DFT results

When Sc on Si's site in 4H-SiC (space group P63mc) (4H polytype, charge 0, spin 1/2, on the quasi-cubic site of Si, about Cs symmetry, nucleus: C with 3 Si at 1.86 to 1.88 Å and 1 Sc at 2.16 Å, with the most spin) is calculated with HSE06 hybrid DFT, the isotropic ¹³C hyperfine coupling constant is 53.5 MHz, the anisotropic ¹³C HFC A_aniso (A∥ = A_iso + 2A_aniso) is 50.2 MHz, the Voronoi spin population of the atom is 0.524 electrons, the local s-channel spin population (PAW-sphere projection) is 0.017 electrons and the p-projected spin magnetization within the atom's PAW sphere is 0.284 electrons.

We ran HSE06 hybrid DFT on the complex formed by a Be substitutional and an O substitutional in diamond (C) (charge -1, spin 1/2, about Cs symmetry, nucleus: C with 4 C at 1.53 to 1.55 Å, 2.32 Å from the atom with the most spin, mean of 2 alike) and found that its isotropic ¹³C hyperfine coupling constant is 43.5 MHz, its anisotropic ¹³C HFC A_aniso (A∥ = A_iso + 2A_aniso) is 4.45 MHz, its Voronoi spin population of the atom is 0.039 electrons, its local s-channel spin population (PAW-sphere projection) is 0.006 electrons and its p-projected spin magnetization within the atom's PAW sphere is 0.021 electrons.